Computed values

Cu2GeS4Zn (Ama2, no. 40)
functional: optB88-vdW
calculated electronic band gap: 0.00 eV
experimental value: Cu2GeS4Zn (wurtz-stannite, Pmn21): band gap = 2.25 eV (direct)